Calculated properties

We ran PET-OMAD-S (machine-learned potential) on NaIn3P2S2 (P-4m2) and found that its lowest zone-centre optic mode frequency (negative when imaginary) is 46.22 cm-1. We ran DFT (PBEsol) on intermetallic SrGaSn3 (I4mm) and found that its lowest zone-centre optic mode frequency (negative when imaginary) is 40.39 cm-1. When Sc3AlO (scandium aluminum oxide) (P63/mmc) is calculated with MACE-MPA-0 (machine-learned potential), the lowest zone-centre optic mode frequency (negative when imaginary) is 95.40 cm-1. We ran DFT (PBEsol) on intermetallic Nb2FeMn (Fm-3m) and found that its lowest zone-centre optic mode frequency (negative when imaginary) is 206.8 cm-1. When CdCuAgSiSe4 (I-4) is calculated with HSE06 hybrid DFT, the lowest zone-centre optic mode frequency (negative when imaginary) is 40.12 cm-1. We ran HSE06 hybrid DFT on PbMgSSe (P4/mmm) and found that its lowest zone-centre optic mode frequency (negative when imaginary) is -144.3 cm-1. When intermetallic AlLaZnIn2 (I4mm) is calculated with DFT (PBEsol), the lowest zone-centre optic mode frequency (negative when imaginary) is 59.81 cm-1, the phonon-limited basal-plane resistivity at 300 K is 17.50 micro-ohm cm, the c-axis resistivity due to electron-phonon scattering at 300 K is 33.76 micro-ohm cm, the electron-phonon interaction constant lambda is 0.212 and the electron mean free path at 300 K is 14.09 nm. When SnPS3 (R-3) (-1% uniaxial strain along [11-20]) is calculated with r²SCAN+rVV10, the lowest zone-centre optic mode frequency (negative when imaginary) is 47.83 cm-1. We ran DFT (PBEsol) on Au3Ag3Al2 (P-62m) and found that its lowest zone-centre optic mode frequency (negative when imaginary) is 52.23 cm-1, its phonon-limited basal-plane resistivity at 300 K is 11.64 micro-ohm cm, its c-axis resistivity due to electron-phonon scattering at 300 K is 8.851 micro-ohm cm, its electron-phonon interaction constant lambda is 0.275 and its electron mean free path at 300 K is 16.01 nm. We ran PET-OMAD-S (machine-learned potential) on antifluorite Be2Si and found that its lowest zone-centre optic mode frequency (negative when imaginary) is 365.4 cm-1. When Cd3SnTe4 (cadmium tin telluride) (R-3m) is calculated with DFT (PBEsol), the lowest zone-centre optic mode frequency (negative when imaginary) is 39.53 cm-1. We ran DFT (PBEsol) on CdHgZn3Se5 (cadmium mercury zinc selenide) (R3m) and found that its lowest zone-centre optic mode frequency (negative when imaginary) is 21.88 cm-1 and its in-plane (⊥ c) lattice thermal conductivity at 300 K is 2.717 W/(m K). When Ga3AlAs2Sb2 (Pmm2) (on the lattice of Ga3AlP2Sb2) is calculated with MACE-MPA-0 (machine-learned potential), the lowest zone-centre optic mode frequency (negative when imaginary) is 52.08 cm-1. When Ca4YScSe6 (calcium yttrium scandium selenide) (C2/m) is calculated with MACE-MPA-0 (machine-learned potential), the lowest zone-centre optic mode frequency (negative when imaginary) is 82.25 cm-1. When LaHfNbO6 (lanthanum hafnium niobium oxide) (P-31c) (-1% biaxial strain in the (0001) plane) is calculated with DFT (PBEsol), the lowest zone-centre optic mode frequency (negative when imaginary) is 64.14 cm-1, the direction-averaged optical dielectric constant is 4.710, the polarization-averaged long-wavelength refractive index is 2.170 and the birefringence Δn (n_e − n_o) is -0.181. We ran DFT-LDA on intermetallic IrCu2Al (F-43m) and found that its lowest zone-centre optic mode frequency (negative when imaginary) is 147.7 cm-1. When CdPb3Sn2S6 (Pm) (at 1.5 GPa) is calculated with SevenNet-0 (machine-learned potential), the lowest zone-centre optic mode frequency (negative when imaginary) is 21.07 cm-1. When LiMgHgP (F-43m) is calculated with PET-OMat-S (machine-learned potential), the lowest zone-centre optic mode frequency (negative when imaginary) is 81.44 cm-1. When B4P3Sb (Amm2) is calculated with DFT (PBEsol), the lowest zone-centre optic mode frequency (negative when imaginary) is 126.5 cm-1, the κ_l,avg (300 K) is 163.3 W/(m K) and the average lattice thermal conductivity of the isotopically pure crystal at 300 K is 185.9 W/(m K). We ran r2SCAN meta-GGA on CuK4P2S8 (P-1) and found that its lowest zone-centre optic mode frequency (negative when imaginary) is 44.43 cm-1. We ran r2SCAN meta-GGA on Al3B2As5 (R3m) (on the lattice of Ga3B2As5) and found that its lowest zone-centre optic mode frequency (negative when imaginary) is 55.94 cm-1. When Ba2YTaO6 (barium yttrium tantalum oxide) (C2/m) is calculated with MACE-MPA-0 (machine-learned potential), the lowest zone-centre optic mode frequency (negative when imaginary) is 22.21 cm-1. We ran DFT (PBEsol) on HfTi4VN6 (P3m1) and found that its lowest zone-centre optic mode frequency (negative when imaginary) is 101.1 cm-1. When K4AgCl5 (R-3m) is calculated with HSE06 hybrid DFT, the lowest zone-centre optic mode frequency (negative when imaginary) is 32.91 cm-1.